First-principles data

With r2SCAN+SOC, we obtain for substitutional Pd on the Rh site (Pd_{Rh}) (next to 4 Ni and 8 Rh) in Rh3Ni2 [I4/mmm] (on 1 of 15 sublattice sites) an average DOS within approximately ±0.4 eV of the Fermi level of 1.598 states/eV per atom.